DFT results

[RPBE//rev-vdW-DF2] CHCC(a) → CH(a) + C2(a) on the molybdenum (110) surface: reaction barrier measured from the adsorbed reactant = 0.48 eV